Simulation summary

- K2Ti5O11 (space group C2/m): r²SCAN+U density 3.31 g/cm^3, ΔE vs. competing phases 24 meV/atom
- Ba-Ir-Au compound Ba6IrAu (space group #43): DFT (r2SCAN) density 4.80 g/cm^3, ΔE vs. competing phases -12 meV/atom, energy of cohesion 3.21 eV per atom, Fermi-level density of states 0.65 per eV per atom
- Cd5P2I4 (space group #21): r²SCAN+rVV10 density 5.09 g/cm^3, ΔE vs. competing phases 33 meV/atom, energy of cohesion 2.20 eV per atom
- thallium hexafluorosilicate (space group #164): r²SCAN+rVV10 density 6.87 g/cm^3, ΔE vs. competing phases -57 meV/atom, energy of cohesion 4.52 eV per atom; vs observed: Tl2SiF6 (Fm-3m): density 5.72 g/cm³